Simulation summary

compound & system & functional & remark & Hf 4f7/2 BE shift from the substrate signal [eV] \\
\hline
HfO$_2$ (amorphous, 6.7 surface OH per nm²) & surface Hf atom (bonded to 6 O, and to O of the adsorbate; 3.2 Å below the adsorbate-free surface's top heavy atom; one of 3 alike) beside intact adsorbed Hf(OMe)4, adsorption density 0.84 nm⁻² & HSE06 ΔSCF on r2SCAN+rVV10 geometries & its lab check passed, but had no case like this; one small patch, and a learned potential made the glass; less sure for a transition metal in a compound & 0.25 \\